The (0001) surface plane of Na$_2$B$_3$N$_3$S [P321] was studied in r²SCAN+rVV10, where its semilocal ionisation potential IP = E$_{vac}$ − E$_V$ equals 3.58 eV and its semilocal EA equals 1.02 eV.

an excess hole in strained rutile-structured SnO$_2$ (ε = +2%, −1%) was studied in PBEsol+U, where its polaron binding energy equals 1.08 eV, its migration barrier equals 0.497 eV and its vertical (optical) detrapping energy equals 2.56 eV.